At the optB88-vdW//r2SCAN+rVV10 level, acetic acid adsorbed on a-SiO$_{2}$ (4.1 OH/nm²) (1.45 nm² supercell) (remark: not checked against measurements; one patch of a glass that a learned potential made; the slab has a lower form) shows an energy of molecular adsorption, with negative values meaning bound of -1.18 eV.
At the optB88-vdW//r2SCAN+rVV10 level, MoCl5 adsorbed on a full inhibitor layer of HCOOH (bound by HCOOH → CHO2* + ½ H2; 7.2 per nm²), less one molecule per cell, on bare Mo(110) slab (1.54 nm² supercell) (remark: not checked against measurements) shows an energy of molecular adsorption, with negative values meaning bound of -2.27 eV.
At the optB88-vdW//r2SCAN+rVV10 level, tricarbonyl(trimethylenemethane)ruthenium adsorbed on a full inhibitor layer of ethanol (bound by EtOH + OH* → C2H5O* + H2O; 4.7 per nm²) on a-Ta$_{2}$O$_{5}$ (4.7 OH/nm²) (1.27 nm² supercell) (remark: not checked against measurements; one patch of a glass that a learned potential made; the slab has a lower form) shows an energy of molecular adsorption, with negative values meaning bound of -0.67 eV.
According to ωB97M-V//r2SCAN+rVV10, tetrakis(tert-butoxo)hafnium adsorbed on a full inhibitor layer of acetylacetone (enol) (bound by Hacac + OH* → C5H7O2* + H2O; 3.3 per nm²) on a-HfO$_{2}$ (6.7 OH/nm²) (1.19 nm² supercell) (remark: not checked against measurements; crowded by its periodic images; one patch of a glass that a learned potential made) has an energy of molecular adsorption, with negative values meaning bound of -1.19 eV.